DFT results

SCAN+rVV10 run on Hf₃Te₂ in I4/mmm finished: density of states within about 0.2 eV of the Fermi level = 0.478 states/eV per atom
LDA run on beta-AuTi₃ in Pm3̄n finished: density of states within about 0.2 eV of the Fermi level = 0.941 states/eV per atom